When a complex of a missing oxygen atom and a missing oxygen atom (v_O–v_O) in hexagonal La2O3 (charge -2, spin 1, on the O site with 6 La at a mean 2.73 Å and the O site with 4 La at a mean 2.39 Å, about Cs symmetry, nucleus: La with 6 O at 2.34 to 2.73 Å, 6.73 Å from the atom with the most spin, mean of 2 alike) is calculated with HSE06 (remark: hardly checked against measurements for such a metal; the orbital term is left out, and may be large; the isotropic part lacks core polarization), the smallest-magnitude principal value of the HFC tensor A(¹³⁹La) is 11.9 MHz, the ¹³⁹La A-tensor principal component (intermediate in magnitude) is 12.2 MHz and the largest-magnitude principal value of the ¹³⁹La hyperfine tensor is 15.1 MHz.